Task: estimate the r²SCAN result for Pb2SbTe (P4/mmm, No. 123).
Answer: magnetic moment per atom 0.00 μB per atom

Task: estimate the r²SCAN result for Ta2B2O7(C2O4) (Cm).
Answer: electronic part of the relative permittivity (εel) 2.61

Task: estimate the r²SCAN result for LaHg2Si2 (I4/mmm, No. 139).
Answer: enthalpy of formation -0.11 eV per atom

Q: What does r²SCAN+rVV10 give for BaSrNBr (R-3m, No. 166)?
A: The static dielectric constant ε0 is 18.4.

Q: What does HSE give for Sn2Ta2O7 (Cc, No. 9)?
A: The calculated smallest direct gap is 2.58 eV.

Q: What does r²SCAN+rVV10 give for Al(SCN)S (Pmn21)?
A: The enthalpy of formation is -0.49 eV per atom.

Task: estimate the r²SCAN result for Na2Nb2TeS3 (R3m, No. 160).
Answer: enthalpy of formation -1.22 eV per atom

Task: estimate the derived from harmonic phonons (r²SCAN, with PBEsol+U's Born charges) result for Li7NiMo2O10 (P-1, No. 2).
Answer: volumetric heat capacity at 298 K in the harmonic approximation (r2SCAN) 3.52 MJ/(m³·K)